At the r2SCAN+SOC level, an Ir<sub>Ga</sub><sup>×</sup> center in GaIr<sub>2</sub>Sr<sub>2</sub>Si in #99 (24-atom cell, from the pure elements) shows a defect formation energy of 1.86 eV.